DFT results

According to r2SCAN, Y2InAlC in P4/mmm has a shortest Al–C bond length of 1.98 Å, a shortest Y–C bond length of 2.53 Å and a shortest Y–In bond length of 3.21 Å. According to r2SCAN with spin–orbit coupling, Ba4Zr3S10 in No. 139 has an Eg (r2SCAN+SOC) of 0.74 eV. At the r2SCAN level, Sc2PdAu in No. 225 shows a real relative permittivity (n² − k²) at 633 nm of -4.4 and an optical dielectric constant (imaginary part, 633 nm) of 5.1. At the r2SCAN with spin–orbit coupling level, RbKPb2Sb2 in No. 156 shows an energy separation of the spin-split valence bands of 230 meV, an energy separation of the spin-split conduction bands of 370 meV and a spin-splitting parameter α of the conduction band of 2.0 eV Å. According to r2SCAN, Ta3NbMo8 in No. 71 has a Fermi-level DOS projected onto Ta 5d orbitals (per eV per Ta atom) of 0.32, a Fermi-level DOS projected onto Nb 4d orbitals (per eV per Nb atom) of 0.34 and a Fermi-level DOS projected onto Mo 4d orbitals (per eV per Mo atom) of 0.32. At the r2SCAN+rVV10 level, ScTe5 in No. 63 shows a D(EF) with spin-orbit interaction of 0.27 per eV per atom. According to r2SCAN, Li2AgNpO6 in No. 12 (remark: Its Ag is formally divalent, but has no moment here. Opposed spins weren't tried, and may lie lower and have a far wider gap, so this state and its values may be false) has a formation energy from the elements of -1.9 eV/atom. At the r2SCAN level, Ca2LaSbN in P4/mmm shows a reflectance at 450 nm of 30 %, a reflectance at 550 nm of 21 %, a reflectance at 633 nm of 15 % and a reflectance at 650 nm of 14 %. According to r2SCAN, Ca3AlN3 in No. 14 has an elastic constant C44 of 64.8 GPa, an elastic constant C55 of 66.4 GPa, an elastic constant C66 of 37.0 GPa, an elastic constant C15 of 5.9 GPa, an elastic constant C25 of 6.2 GPa and an elastic constant C35 of -6.6 GPa. At the r2SCAN level, ZrRh in Cmcm shows a zirconium electric field gradient (Vzz) of 3.85 ×10²¹ V/m², an asymmetry parameter of the electric field gradient at Zr of 0.72, a magnitude of the Zr quadrupole coupling constant of 16.4 MHz, a highest-frequency Zr NQR line of 4.54 MHz, a rhodium electric field gradient (Vzz) of -2.67 ×10²¹ V/m² and an asymmetry parameter of the electric field gradient at Rh of 0.54. At the r2SCAN shifted to the HSE06 gap level, Ca2BiZnO5 in No. 36 shows a static index of refraction (electronic only) of 2.54, a high-frequency dielectric constant of 6.45, a refractive index at 589 nm of 2.24, an optical anisotropy Δn in the long-wavelength limit of 0.106, a double refraction for 589 nm light of 0.341 and a direct optical absorption onset E_onset at 1 μm⁻¹ of 1.27 eV. According to HSE06, CaBiO3 in No. 148 has a computed Eg (with SOC) of 0.00 eV. At the r2SCAN level, Mn2Ni2IrPtAl2 in No. 115 shows an interband part of Im ε(ω) at a photon energy of 3 eV of 9.7 and an interband part of Im ε(ω) at a photon energy of 5 eV of 8.0. According to r2SCAN+rVV10, Sb2Se in No. 12 has an unscreened plasma frequency of 6.64 eV, an RMS Fermi velocity of 12.1 ×10⁵ m/s, a product of resistivity and mean free path of 13.8 ×10⁻¹⁶ Ω m², a minimum plasma energy ħω_p of 6.01 eV, a maximum plasma frequency of 7.35 eV and an electrical resistivity times electron mean free path (ρ·λ) for transport along the best axis of 11.3 ×10⁻¹⁶ Ω m². According to r2SCAN+U shifted to the HSE06 gap, Na3Co2MnO6 in No. 12 has a static index of refraction (electronic only) of 2.08, a high-frequency dielectric constant of 4.31, a refractive index at 589 nm of 2.15, an optical anisotropy Δn in the long-wavelength limit of 0.255, a double refraction for 589 nm light of 0.293 and an Abbe number of 17. At the r2SCAN+U level, CoFe2PaO6 in No. 7 shows a n(Co 3d) per atom summed over filled states of 7.2, a VBM-referenced center of mass of the occupied Co 3d partial DOS of -3.65 eV, a n(Fe 3d) per atom summed over filled states of 5.9, a VBM-referenced center of mass of the occupied Fe 3d partial DOS of -5.08 eV, a n(Pa 6d) per atom summed over filled states of 1.6 and a VBM-referenced center of mass of the occupied Pa 6d partial DOS of -5.13 eV. According to r2SCAN with spin–orbit coupling, Sn4TeS3 in No. 6 has an energy separation of the spin-split valence bands of 24 meV, an energy separation of the spin-split conduction bands of 33 meV and a spin-splitting parameter α of the conduction band of 0.51 eV Å. According to r2SCAN, Mg2PdAg in No. 123 (remark: metallic, and in good metals electrons carry most of the heat) has a Pugh's ratio B/G of 2.63, a longitudinal wave speed cL of 4.41 km/s, a transverse speed of sound of 2.21 km/s, an average sound speed v_avg of 2.48 km/s, a Debye temperature TD of 288 K and a theoretical minimum κL of 0.75 W/m·K. At the r2SCAN level, Y3Pd3Ga in No. 12 shows a real relative permittivity (n² − k²) at 633 nm of -5.9 and an optical dielectric constant (imaginary part, 633 nm) of 15. At the r2SCAN+rVV10 level, PbO in Imm2 shows a n(Pb 6s) per atom summed over filled states of 1.7, a VBM-referenced center of mass of the occupied Pb 6s partial DOS of -6.24 eV, a n(Pb 6p) per atom summed over filled states of 1.2, a VBM-referenced center of mass of the occupied Pb 6p partial DOS of -2.85 eV, a n(O 2p) per atom summed over filled states of 4.9 and a VBM-referenced center of mass of the occupied O 2p partial DOS of -2.48 eV. At the r2SCAN+U shifted to the HSE06 gap level, Mg2Co3O8 in No. 2 shows a static index of refraction (electronic only) of 2.57, a high-frequency dielectric constant of 6.60, a refractive index at 589 nm of 2.89, an optical anisotropy Δn in the long-wavelength limit of 0.359, a double refraction for 589 nm light of 0.563 and a direct optical absorption onset E_onset at 1 μm⁻¹ of 2.55 eV. At the r2SCAN level, TaNb2Fe8Al in No. 156 shows a V/N of 13 Å^3/atom. At the r2SCAN+U level, AgCuFeO4 in No. 12 shows a silver electric field gradient (Vzz) of 4.59 ×10²¹ V/m², an asymmetry parameter of the electric field gradient at Ag of 0.56, an iron electric field gradient (Vzz) of -6.62 ×10²¹ V/m² and an asymmetry parameter of the electric field gradient at Fe of 0.75. At the r2SCAN level, Sr2MgSbO6 in No. 148 shows a local magnetic moment on O of 0.16 Bohr magnetons. According to HSE06, LiGd(CO3)2 in No. 15 has a computed direct gap Eg^dir of 6.93 eV. At the r2SCAN level, Pd6Ag5Sn in No. 10 shows a V/N of 16 Å^3/atom. According to r2SCAN, Ba2Pt4AgGe3 in No. 115 has a free-carrier plasma energy without interband screening of 4.14 eV, a lowest principal unscreened plasma frequency of 3.04 eV, a lowest plasmon energy ħω_pl of 12.22 eV, a −ε′/ε″ (633 nm) of 0.12, a solar absorptivity of the opaque material of 43 % and a daylight transmission at 10 nm thickness of 33 %. At the r2SCAN level, CoNi3Cu in No. 160 shows a local magnetic moment on Co of 2.00 Bohr magnetons. According to r2SCAN shifted to the HSE06 gap, Na2AgPdCl6 in No. 1 has a computed excess of the optical onset over the energy gap of 0.22 eV, a direct optical absorption onset E_onset at 10 μm⁻¹ of 1.51 eV, an α_dir(589 nm) of 37 per μm and an ideal solar cell efficiency η (thickness L = 0.5 μm, direct absorption) of 24.6 %. At the r2SCAN with spin–orbit coupling level, Na5H7Se4O18 in No. 2 shows an energy separation of the spin-split valence bands of 0.00 meV, a spin-splitting parameter α of the valence band of 0.00 eV Å, an energy separation of the spin-split conduction bands of 0.00 meV and a spin-splitting parameter α of the conduction band of 0.00 eV Å. At the r2SCAN+rVV10 level, ZnWO4 in No. 15 shows an average electron effective mass of 3.00 m_e. According to r2SCAN+rVV10, C8H3NOS2 in No. 14 has an oxygen electric field gradient (Vzz) of -12.7 ×10²¹ V/m², an asymmetry parameter of the electric field gradient at O of 0.17, a magnitude of the O quadrupole coupling constant of 7.88 MHz, a highest-frequency O NQR line of 2.35 MHz, a nitrogen electric field gradient (Vzz) of -8.11 ×10²¹ V/m² and an asymmetry parameter of the electric field gradient at N of 0.17.